Crystal & System & Method & Remark & ΔG° at 25 °C [kJ mol⁻¹] \\
\hline
aqueous conversion of [LaCl2(OH)(H2O)4] (distorted pentagonal bipyramidal, singlet) to [LaCl2(OH)(H2O)6] (tricapped trigonal prismatic, singlet) & mass-balanced with liquid-phase water & r2SCAN-D4/SMD//B3LYP-D4 with no outer waters & not checked against measurements & 5.1 \\
the aqueous conversion of [Zr(C6H4NO2)(OH)3(H2O)] (distorted octahedral, singlet, ligand bound by 1 carboxyl O and 1 ring N) to [Zr(C6H4NO2)(OH)3] (trigonal bipyramidal, singlet, ligand bound by 1 carboxyl O and 1 ring N) & balanced by liquid water; ligand, in any protonation state: picolinate & LC-ωPBE-D3(BJ)/SMD//B3LYP-D4 with no outer waters & not checked against measurements & 17.9 \\
aqueous conversion of [VO(C4H4O6)(OH)(H2O)2] (distorted octahedral, singlet, ligand bound by 1 alcohol O and 1 carboxyl O, protonated at alcohol O and carboxyl O) to [VO(C4H4O6)(OH)(H2O)] (octahedral, singlet, ligand bound by 1 alcohol O, 1 alcohol OH and 1 carboxyl O, protonated at carboxyl O and coordinated alcohol O) & balanced by liquid water; ligand, in any protonation state: L-tartrate & ωB97M-V/SMD//B3LYP-D4 with no outer waters & not checked against measurements & 3.2 \\
aqueous conversion of [Hg(CH2N5)2(H2O)2] (distorted seesaw, singlet, ligand bound by 2 ring N) to [Hg(CH2N5)2(H2O)] (T-shaped, singlet, ligand bound by 2 ring N) & balanced by liquid water; ligand, in any protonation state: 5-aminotetrazolate & ωB97M-V/SMD//B3LYP-D4 with no outer waters & not checked against measurements & -3.0 \\
aqueous conversion of [Bi(C2O4)2(H2O)3]⁻ (distorted pentagonal bipyramidal, singlet, ligand bound by 4 carboxyl O) to [Bi(C2O4)2(H2O)2]⁻ (pentagonal pyramidal, singlet, ligand bound by 4 carboxyl O) & balanced by liquid water; ligand, in any protonation state: oxalate & ωB97M-V/SMD//B3LYP-D4 with no outer waters & not checked against measurements & -6.8 \\
aqueous conversion of [Cu(C8H4O4)(H2O)5] (octahedral, doublet, ligand bound by 1 carboxyl O) to [Cu(C8H4O4)(H2O)2] (square planar, doublet, ligand bound by 2 carboxyl O) & balanced by liquid water; ligand, in any protonation state: phthalate & ωB97M-V/SMD//B3LYP-D4 with no outer waters & not checked against measurements & -4.3 \\
aqueous conversion of [Mn(CH2N5)(OH)(H2O)4] (distorted octahedral, sextet, ligand bound by 1 ring N) to [Mn(CH2N5)(OH)(H2O)3] (trigonal bipyramidal, sextet, ligand bound by 1 ring N) & balanced by liquid water; ligand, in any protonation state: 5-aminotetrazolate & ωB97M-V/SMD//B3LYP-D4 with no outer waters & not checked against measurements & -8.6 \\
the aqueous conversion of [Mn(H3SiO4)2(H2O)4] (octahedral, sextet, ligand bound by 2 O, protonated at O ×6) to [Mn(H3SiO4)2(H2O)2] (tetrahedral, sextet, ligand bound by 2 O, protonated at O ×6) & balanced by liquid water; ligand, in any protonation state: silicate & ωB97M-V/SMD//B3LYP-D4 with no outer waters & not checked against measurements & 13.8 \\